{"formula": "Co3Ni3Cu2", "sg": "Pmm2", "case": "1 + 1 superlattice", "xc": "PBEsol+DMFT", "largest lasting moment of a d shell in the paramagnet [μB]": 1.052, "largest instantaneous moment of a d shell [μB]": 1.668, "mass enhancement of the quasiparticles": 2.557}
{"formula": "β-mercuric sulfide", "sg": "No. 216", "xc": "DFT (PBEsol)", "shear modulus (Hill average) [GPa]": 15.88, "Young's modulus (Hill average) [GPa]": 43.79, "elastic constant C11 [GPa]": 71.12, "elastic constant C12 [GPa]": 54.68, "elastic constant C44 [GPa]": 24.63, "Poisson's ratio (Hill average)": 0.379, "measured": "C11 = 81.3 GPa (cubic), C12 = 62.2 GPa (β, 300 K), C44 = 26.4 GPa (cubic)"}
{"formula": "orthorhombic dicopper trioxide (Cu2O3)", "sg": "No. 43", "xc": "MACE-MPA-0+D3(BJ) (machine-learned potential)", "volume [Å³/atom]": 10.2}
{"formula": "rhombohedral KGdSe2", "sg": "No. 166", "xc": "DFT (r2SCAN)", "net magnetic moment [μB/atom]": 1.75}
{"formula": "NaSmTe2", "sg": "R-3m", "xc": "r2SCAN+SOC", "density of states within about 0.4 eV of the Fermi level [states/eV per atom]": 0.961, "largest spin moment on one atom [μB]": 5.144, "largest orbital moment on one atom, in size [μB]": 1.088}
{"formula": "orthorhombic In2Ag3Au3Sb2", "sg": "No. 25", "case": "periodic 1/1 multilayer", "xc": "TM", "remark": "doubtful: it includes the strain energy of another functional's geometry", "formation energy [eV/atom]": -0.01}
{"formula": "tetragonal Zr8NiPtAlGa", "sg": "No. 75", "case": "periodic 2/2 multilayer", "xc": "DFT (PBEsol)", "density of states within about 0.4 eV of the Fermi level [states/eV per atom]": 1.244}
{"formula": "cubic La2MgPb", "sg": "No. 225", "xc": "PET-MAD-S 1.6 (machine-learned potential)", "elastic constant C11 [GPa]": 33.45, "elastic constant C12 [GPa]": 47.46, "elastic constant C44 [GPa]": 18.76, "highest zone-centre vibration of the computed cell [cm⁻¹]": 161.9}
{"formula": "orthorhombic VNi3", "sg": "No. 59", "xc": "PET-OMat-S (machine-learned potential)", "bulk modulus [GPa]": 204}
{"formula": "Sc2SeSF2", "sg": "P4mm", "case": "1 + 1 superlattice", "xc": "DFT (PBEsol)", "hole mass (harmonic mean over directions) [m_e]": 0.460}
{"formula": "trigonal vanadium ditelluride (VTe2)", "sg": "No. 164", "xc": "SCAN+rVV10", "computed band gap [eV]": 0.00}
{"formula": "CrMoCN", "sg": "P-3m1", "xc": "PET-OMat-S (machine-learned potential)", "shear modulus (Hill average) [GPa]": 251.0, "Young's modulus (Hill average) [GPa]": 611.4, "elastic constant C11 [GPa]": 616.5, "elastic constant C12 [GPa]": 191.4, "elastic constant C13 [GPa]": 201.2, "elastic constant C33 [GPa]": 866.2}